Simulation summary

Crystal	System	Functional	Remark	Result
reaction [Ga(H2PO4)(H2O)5]²⁺ ⇌ [Ga(H2PO4)(OH)(H2O)4]⁺ + H⁺ in aqueous solution	ligand, in any protonation state: phosphate	PBE0-D3(BJ)/SMD//B3LYP-D4 with no outer waters and a literature proton hydration energy	the same calculation in ωB97M-V/SMD missed its lab check; the method's mean absolute error on like measurements is 4.1 log units	acid dissociation exponent at 25 °C 0.5
the aqueous equilibrium [BiCl(H2O)7]²⁺ ⇌ [BiCl(OH)(H2O)4]⁺ + 2 H2O + H⁺	-	LC-ωPBE-D3(BJ)/SMD//B3LYP-D4 with no outer waters and a literature proton hydration energy	the same calculation in ωB97M-V/SMD missed its lab check; the method's mean absolute error on like measurements is 4.1 log units	acid dissociation exponent at 25 °C 0.0
reaction [Zn(C2H3N3)(H2O)5]²⁺ ⇌ [Zn(C2H2N3)(H2O)5]⁺ + H⁺ in aqueous solution	ligand, in any protonation state: 1,2,4-triazole	PBE0-D3(BJ)/SMD//B3LYP-D4 with no outer waters and a literature proton hydration energy	the same calculation in ωB97M-V/SMD missed its lab check; the method's mean absolute error on like measurements is 4.1 log units	acid dissociation exponent at 25 °C 8.4
aqueous-phase deprotonation step [Mn(OH)2(H2O)3] → [Mn(OH)3(H2O)]⁻ + H2O + H⁺	-	ωB97M-V/SMD//B3LYP-D4 with no outer waters and a literature proton hydration energy	this method missed its lab check; the method's mean absolute error on like measurements is 4.1 log units	acid dissociation exponent at 25 °C 11.8; ΔG° of reaction at 25 °C 67.4 kJ mol⁻¹
reaction [Ni(OH)(H2O)5]²⁺ ⇌ [Ni(OH)2(H2O)4]⁺ + H⁺ in aqueous solution	-	ωB97M-V/SMD//B3LYP-D4 with no outer waters and a literature proton hydration energy	this method missed its lab check; the method's mean absolute error on like measurements is 4.1 log units; a ligand is largely a radical, so the oxidation state is only formal	acid dissociation exponent at 25 °C 1.2; ΔG° of reaction at 25 °C 6.7 kJ mol⁻¹
ionization equilibrium [GeCl(OH)3] + H2O ⇌ H⁺ + [GeCl(OH)4]⁻ in water	-	PBE0-D3(BJ)/SMD//B3LYP-D4 with no outer waters and a literature proton hydration energy	the same calculation in ωB97M-V/SMD missed its lab check; the method's mean absolute error on like measurements is 4.1 log units	acid dissociation exponent at 25 °C 6.0
the aqueous equilibrium [Fe(CH3N5)(OH)(H2O)4]²⁺ ⇌ [Fe(CH3N5)(OH)2(H2O)3]⁺ + H⁺	ligand, in any protonation state: 5-aminotetrazolate	ωB97M-V/C-PCM//B3LYP-D4 with no outer waters and a literature proton hydration energy	the same calculation in ωB97M-V/SMD missed its lab check	acid dissociation exponent at 25 °C -3.9
the aqueous equilibrium [ZrF(OH)3(H2O)2] ⇌ [ZrF(OH)4(H2O)]⁻ + H⁺	-	PBE0-D3(BJ)/SMD//B3LYP-D4 with no outer waters and a literature proton hydration energy	the same calculation in ωB97M-V/SMD missed its lab check; the method's mean absolute error on like measurements is 4.1 log units	acid dissociation exponent at 25 °C 10.5
[Ga(C2H8N2)(H2O)4]3+ = [Ga(C2H8N2)(OH)(H2O)3]2+ + H+ (aqueous)	ligand, in any protonation state: ethylenediamine	r2SCAN-D4/SMD//B3LYP-D4 with 12 explicit outer waters	the same calculation in ωB97M-V/SMD missed its lab check; the method's mean absolute error on like measurements is 2.6 log units	acid dissociation exponent at 25 °C 2.8
dissociation of C2H7NO into H⁺ and C2H6NO⁻ in aqueous solution	ligand, in any protonation state: ethanolamine	PBE0-D3(BJ)/SMD//B3LYP-D4 with 12 explicit outer waters	the method's mean absolute error on like measurements is 1.6 log units	acid dissociation exponent at 25 °C 12.5
the aqueous equilibrium [AuCl(H2O)3]²⁺ ⇌ [AuCl(OH)(H2O)2]⁺ + H⁺	-	ωB97M-V/C-PCM//B3LYP-D4 with no outer waters and a literature proton hydration energy	the same calculation in ωB97M-V/SMD missed its lab check	acid dissociation exponent at 25 °C -24.5
reaction [SrF(H2O)7]⁺(aq) ⇌ [SrF(OH)(H2O)6](aq) + H⁺(aq)	-	PBE0-D3(BJ)/SMD//B3LYP-D4 with no outer waters and a literature proton hydration energy	the same calculation in ωB97M-V/SMD missed its lab check; the method's mean absolute error on like measurements is 4.1 log units	acid dissociation exponent at 25 °C 18.2
acid dissociation [Cu(CH2N5)(H2O)] ⇌ [Cu(CH2N5)(OH)]⁻ + H⁺ in water	ligand, in any protonation state: 5-aminotetrazolate	ωB97M-V/SMD//B3LYP-D4 with no outer waters and a literature proton hydration energy	this method missed its lab check; the method's mean absolute error on like measurements is 4.1 log units	acid dissociation exponent at 25 °C 7.0; ΔG° of reaction at 25 °C 40.2 kJ mol⁻¹
loss of H⁺ and H2O from [Zn(C3H4N2)(H2O)5]²⁺ to give [Zn(C3H4N2)(OH)(H2O)3]⁺ in aqueous solution	ligand, in any protonation state: imidazole	DLPNO-CCSD(T)/CBS//B3LYP-D4 plus ωB97M-V/SMD solvation with no outer waters and a literature proton hydration energy	the same calculation in ωB97M-V/SMD missed its lab check; the method's mean absolute error on like measurements is 4.4 log units	acid dissociation exponent at 25 °C 6.3
reaction [Mn(NH2OH)(H2O)5]²⁺ ⇌ [Mn(NH2OH)(OH)(H2O)4]⁺ + H⁺ in aqueous solution	ligand, in any protonation state: hydroxylamine	ωB97M-V/C-PCM//B3LYP-D4 with no outer waters and a literature proton hydration energy	the same calculation in ωB97M-V/SMD missed its lab check	acid dissociation exponent at 25 °C 4.1
reaction [Ni(C2H8N2)(H2O)4]²⁺ ⇌ [Ni(C2H8N2)(OH)(H2O)3]⁺ + H⁺ in aqueous solution	ligand, in any protonation state: ethylenediamine	ωB97M-V/SMD//B3LYP-D4 with 12 explicit outer waters	this method missed its lab check; the method's mean absolute error on like measurements is 1.6 log units	acid dissociation exponent at 25 °C 8.7; ΔG° of reaction at 25 °C 49.5 kJ mol⁻¹
reaction [Al(C5H7O2)(H2O)4]²⁺ ⇌ [Al(C5H7O2)(OH)(H2O)3]⁺ + H⁺ in aqueous solution	ligand, in any protonation state: acetylacetonate	PBE0-D3(BJ)/SMD//B3LYP-D4 with 12 explicit outer waters	the same calculation in ωB97M-V/SMD missed its lab check; the method's mean absolute error on like measurements is 2.2 log units	acid dissociation exponent at 25 °C 6.8
solution-phase equilibrium [Al(C2H6O7P2)(H2O)5]⁺ ⇄ [Al(C2H5O7P2)(H2O)4] + H⁺ + H2O (solvent: water)	ligand, in any protonation state: 1-hydroxyethane-1,1-diphosphonate	r2SCAN-D4/SMD//B3LYP-D4 with no outer waters and a literature proton hydration energy	the same calculation in ωB97M-V/SMD missed its lab check; the method's mean absolute error on like measurements is 4.0 log units	acid dissociation exponent at 25 °C -1.2
acid dissociation [Pd(OH)5(H2O)]⁻ ⇌ [Pd(OH)6]²⁻ + H⁺ in aqueous solution	-	ωB97M-V/SMD//B3LYP-D4 with no outer waters and a literature proton hydration energy	this method missed its lab check; the method's mean absolute error on like measurements is 4.1 log units	acid dissociation exponent at 25 °C 8.5; ΔG° of reaction at 25 °C 48.7 kJ mol⁻¹
the aqueous equilibrium [HfCl2(OH)2(H2O)2] ⇌ [HfCl2(OH)3(H2O)]⁻ + H⁺	-	PBE0-D3(BJ)/SMD//B3LYP-D4 with no outer waters and a literature proton hydration energy	the same calculation in ωB97M-V/SMD missed its lab check; the method's mean absolute error on like measurements is 4.1 log units	acid dissociation exponent at 25 °C 5.1
[Ga(C3H4N2)(H2O)5]3+ = [Ga(C3H4N2)(OH)(H2O)4]2+ + H+ (aqueous)	ligand, in any protonation state: imidazole	ωB97M-V/C-PCM//B3LYP-D4 with no outer waters and a literature proton hydration energy	the same calculation in ωB97M-V/SMD missed its lab check	acid dissociation exponent at 25 °C -9.6
aqueous equilibrium [Bi(NH3)2(H2O)6]³⁺ ⇌ [Bi(NH3)2(OH)(H2O)3]²⁺ + 2 H2O + H⁺	-	ωB97M-V/SMD//B3LYP-D4 with no outer waters and a literature proton hydration energy	this method missed its lab check; the method's mean absolute error on like measurements is 4.1 log units	acid dissociation exponent at 25 °C -4.9; ΔG° of reaction at 25 °C -27.8 kJ mol⁻¹
acid dissociation [TeOF(OH)4]⁻ ⇌ [TeO2F(OH)3]²⁻ + H⁺ in aqueous solution	-	DLPNO-CCSD(T)/CBS//B3LYP-D4 plus ωB97M-V/SMD solvation with no outer waters and a literature proton hydration energy	the same calculation in ωB97M-V/SMD missed its lab check; the method's mean absolute error on like measurements is 4.4 log units	acid dissociation exponent at 25 °C 15.2
solution-phase equilibrium [Sn(OH)(H2O)3]⁺ ⇄ [Sn(OH)2(H2O)] + H⁺ + H2O (solvent: water)	-	ωB97M-V/SMD//B3LYP-D4 with 12 explicit outer waters plus a DLPNO-CCSD(T) correction found without them	the same calculation in ωB97M-V/SMD missed its lab check; the method's mean absolute error on like measurements is 1.9 log units	acid dissociation exponent at 25 °C 5.1
[Ga(NH3)2(H2O)4]3+ = [Ga(NH3)2(OH)(H2O)3]2+ + H+ (aqueous)	-	PBE0-D3(BJ)/SMD//B3LYP-D4 with no outer waters and a literature proton hydration energy	the same calculation in ωB97M-V/SMD missed its lab check; the method's mean absolute error on like measurements is 4.1 log units	acid dissociation exponent at 25 °C -0.2
acid dissociation [VO(O2)(OH)2]⁻ ⇌ [VO2(O2)(OH)]²⁻ + H⁺ in aqueous solution	ligand, in any protonation state: peroxide	PBE0-D3(BJ)/SMD//B3LYP-D4 with no outer waters and a literature proton hydration energy	the same calculation in ωB97M-V/SMD missed its lab check; the method's mean absolute error on like measurements is 4.1 log units	acid dissociation exponent at 25 °C 12.9
dissociation of C6H6O into H⁺ and C6H5O⁻ in aqueous solution	ligand, in any protonation state: phenolate	LC-ωPBE-D3(BJ)/SMD//B3LYP-D4 with no outer waters and a literature proton hydration energy	the same calculation in ωB97M-V/SMD missed its lab check; the method's mean absolute error on like measurements is 3.8 log units	acid dissociation exponent at 25 °C 17.2
the aqueous equilibrium [Ge(H3SiO4)(OH)3] + H2O ⇌ [Ge(H3SiO4)(OH)4]⁻ + H⁺	ligand, in any protonation state: silicate	LC-ωPBE-D3(BJ)/SMD//B3LYP-D4 with no outer waters and a literature proton hydration energy	the same calculation in ωB97M-V/SMD missed its lab check; the method's mean absolute error on like measurements is 4.1 log units	acid dissociation exponent at 25 °C 10.6
[In(NH3)2(H2O)4]3+ = [In(NH3)2(OH)(H2O)3]2+ + H+ (aqueous)	-	r2SCAN-D4/SMD//B3LYP-D4 with 12 explicit outer waters	the same calculation in ωB97M-V/SMD missed its lab check; the method's mean absolute error on like measurements is 2.6 log units	acid dissociation exponent at 25 °C -0.3
loss of H⁺ and 3 H2O from [Ag(H2O)5]⁺ in water to give [Ag(OH)(H2O)]	-	ωB97M-V/C-PCM//B3LYP-D4 with no outer waters and a literature proton hydration energy	the same calculation in ωB97M-V/SMD missed its lab check; a structure keeps a stray imaginary mode	acid dissociation exponent at 25 °C 11.6
the aqueous equilibrium [Co(NH3)5(H2O)]³⁺ ⇌ [Co(NH3)5(OH)]²⁺ + H⁺	-	ωB97M-V/C-PCM//B3LYP-D4 with no outer waters and a literature proton hydration energy	the same calculation in ωB97M-V/SMD missed its lab check	acid dissociation exponent at 25 °C -1.4
the aqueous equilibrium [YCl(H2O)7]²⁺ ⇌ [YCl(OH)(H2O)6]⁺ + H⁺	-	r2SCAN-D4/SMD//B3LYP-D4 with no outer waters and a literature proton hydration energy	the same calculation in ωB97M-V/SMD missed its lab check; the method's mean absolute error on like measurements is 4.0 log units	acid dissociation exponent at 25 °C 8.1